GaAl3P4 [P-43m], vanadium (V, which isn't a vacancy) on Ga's site, an ordered alloy | HSE06 (remark: this method missed its lab check on levels) | full width at half maximum of the emission band at room temperature for hole capture at charge -1: 0.26 eV
indium gallium oxide (amorphous, 2 In per 1 Ga), O atom (bonded to 3 In and 1 Ga at 1.82 to 2.40 Å), non-defective cell, melt-quench realization 3 | r²SCAN with semicore states (remark: such values missed their lab check; a learned potential made the glass) | C_Q (e²qQ/h) of ¹⁷O: -1.45 MHz
bare (001)-oriented monoclinic HfO₂ surface, ordered monolayer of the thiol C11H25NS (R-SH → RS* + H*, R = 11-aminoundecyl, H* on a surface anion), 3.79 molecules/nm², 1 per cell | BEEF-vdW on rev-vdW-DF2 geometries (remark: not checked against measurements; the surface may rebuild to a lower form) | per-molecule reaction energy ΔEr (from the uncoated surface and gaseous reactant, ΔEr < 0 favorable): -1.68 eV
B replacing one Si atom near the interface of the HfO₂/Si(001) stack after H addition, 0.0 Å from the upper (001) face of Si, interface 1, into amorphous HfO₂ | HISS (remark: one site in one model; includes a wider rearrangement of the stack; the passivant doesn't stay bonded at the defect; not checked against measurements) | dissociation energy to release a free H atom with the Fermi level at the VBM of Si (positive if bound): 3.70 eV | BE relative to gas-phase atomic H (EF = (EC + EV)/2 of Si, positive = favorable binding): 3.00 eV
La atom occupying an W site in amorphous WSi₂, mean of the per-site values | RPBE on r²SCAN geometries (remark: not checked against measurements; a learned potential made the glass; some hops differ from the host atom's; only 2 sites gave a value; sites were chosen for an easy hop of the host's atom) | defect-pair binding energy with a neighbouring V_W (positive: attractive, negative: repulsive): 1.90 eV
amorphous HfO₂/monolayer MoS₂ stack, Hf atom (bonded to 5 O at 1.93 to 2.36 Å and 1 S at 2.94 Å; 2.1 Å from the defect's centre; 1.4 Å into the amorphous HfO2 from the interface) at an O dangling bond (backed by two Hf) (charge 0; spin moment 1 μB; 1.2 Å into the amorphous HfO2 from the interface) in a stack | HSE06 ΔSCF on HSE06+D3(BJ) geometries (remark: atoms' shifts narrowly missed their lab check; one small model of the interface; the mean of any spin-split line; the frozen core made Hf's shifts 21% too large in test molecules) | Hf 4f BE shift (reference: mean peak position inside the amorphous HfO₂, defect absent): -0.20 eV
bare (10-10) facet of GaN, band of the antisymmetric Ga-N stretch of N bonded to three Ga and Mo (mixed with the Ga-N stretch of N bonded to three Ga and Mo; the 2nd highest in wavenumber of 3 such; one mode per cell) at the reacting site after the step MoO2Cl2 → MoO2Cl* + Cl*, simulation cell of 1.0 nm² | PBEsol (remark: the product may have lower forms) | mean internuclear distance r of the bonds taking part in the stretch: 2.022 Å
zinc telluride, tin substituting for zinc (Sn(Zn)), total magnetic moment 0 μB for q = +2 and 1 μB for q = +1 | DD-r²SCAN (remark: such values missed their lab check) | relaxation energy in charge state +2, from the equilibrium geometry of charge state +1: 0.32 eV | electron–phonon coupling strength (Huang–Rhys factor) in charge state +2, from the geometry of charge state +1: 20 | ħω_eff, charge state q = +2, along the +2/+1 configuration coordinate: 15 meV | relaxation energy in charge state +1, from the equilibrium geometry of charge state +2: 0.35 eV | electron–phonon coupling strength (Huang–Rhys factor) in charge state +1, from the geometry of charge state +2: 22 | ħω_eff, charge state q = +1, along the +2/+1 configuration coordinate: 15 meV
clean Si(001)-2×1 with +3.0% in-plane biaxial strain, reaction In (adatom) + Si (top layer) → In (top layer) + Si (adatom) (an adatom's exchange into the top layer), surface supercell of 2.51 nm² | transition-state theory on rev-vdW-DF2//r²SCAN+rVV10 (remark: not checked against measurements; a bare dimer is flat rather than buckled in some state; a structure isn't fully relaxed; its electronic state is in doubt; on this stretched face a flat dimer may be lower) | log10 of the rate coefficient for crossing the barrier, in s⁻¹, at 400 °C: -0.3 | log10 of the rate coefficient for crossing the barrier, in s⁻¹, at 600 °C: 2.7 | log10 of the rate coefficient for crossing the barrier, in s⁻¹, at 800 °C: 4.5 | log10 of the rate coefficient for crossing the barrier, in s⁻¹, at 1000 °C: 5.8
elementary step CH₃C(CH₂)CH₃* + * → CH₃C(CH)CH₃* + H* on Ni(111) | rev-vdW-DF2 (remark: not checked against measurements) | ΔE_rxn (species adsorbed separately): -0.02 eV
sinoite (disilicon dinitride oxide), oxygen–silicon divacancy (Vac(O)–Vac(Si)), lowest-energy structure taken separately for each charge | DD-r²SCAN (remark: the spin is unsure; the supercell may bias an open shell's anisotropy; not checked against measurements) | P_min (q = 0), lowest principal value of the elastic dipole tensor Pij (P > 0 for expansion): -1.3 eV | P2 (q = 0), elastic dipole tensor eigenvalue with P1 ≤ P2 ≤ P3 (positive for expansion): 3.7 eV | P1 in the 0 charge state (elastic dipole principal values ordered P1 ≥ P2 ≥ P3, positive for dilatation of the crystal): 4.5 eV
the gas-phase ligand exchange BCl3 + Si(CH3)3(N(CH3)2) → BCl2N(CH3)2 + SiCl(CH3)3 | transition-state theory with Eckart tunneling on ωB97M-V//ωB97X-D3(BJ) (remark: not checked against measurements; overstated, as the saddle lies below the reactants) | log10 of the bimolecular rate constant in cm³/(molecule·s) at 100 °C (high-pressure limit): -17.0 | log10 of the bimolecular rate constant in cm³/(molecule·s) at 200 °C (high-pressure limit): -16.9 | log10 of the bimolecular rate constant in cm³/(molecule·s) at 300 °C (high-pressure limit): -16.8 | log10 of the bimolecular rate constant in cm³/(molecule·s) at 400 °C (high-pressure limit): -16.7
alpha-quartz SiO2 [P3221], C on Si's site next to interstitial H, net spin 0 μB at charge +1 and 1 μB at charge 0, in a metastable form at charge 0 | HSE06 (remark: one charge is never the lowest (negative U)) | (+/0) CTL above the VBM: 5.18 eV | (+/0) CTL below the CBM: 2.64 eV
Si–N scission by H₃PO₄(aq) at Si(NH₂)₂-NH in cyclo-Si(NH₂)₂NH(SiH₂NH)₃ (Si3N4 cluster model), with 3 extra explicit water molecules and 1 M etchant, via an associative route | B3LYP-D4/C-PCM (remark: this method missed its lab check; ωB97M-V's Si-N barriers are far below those from measured etch rates) | increase in Gibbs energy at 25 °C across the pair of points setting the barrier in ωB97M-V: 35.4 kJ mol⁻¹
pristine (101) facet of anatase TiO₂, Cl atom (bonded to Ta; 4.2 Å above the adsorbate-free surface's top heavy atom) of intact adsorbed TaCl5, at a coverage of 0.86/nm² | r²SCAN on r²SCAN+rVV10 geometries | net Bader charge of the chlorine atom in the ground state: -0.50 e | Cl Bader charge (core-hole state, incl. hole charge): 0.11 e | change in adsorbate Bader electron population from the ground state to the core-hole state (overestimates electron transfer): 0.24
amorphous InGaZnO_x (In/Ga/Zn molar ratio 1/3/6), O atom (bonded to 1 In, 1 Ga and 2 Zn at 1.85 to 2.28 Å), non-defective cell, melt-quench realization 5 | LAK on r²SCAN geometries (remark: such values missed their lab check; a learned potential made the glass; the sign means little, as η is near 1) | C_Q (e²qQ/h) of ¹⁷O: -2.82 MHz